ordered Hg<sub>0.5</sub>Cd<sub>0.5</sub>AsP (space group P4<sub>1</sub>), (101) slab | r²SCAN (remark: may be polar) | surface energy per unit area: 0.54 J/m^2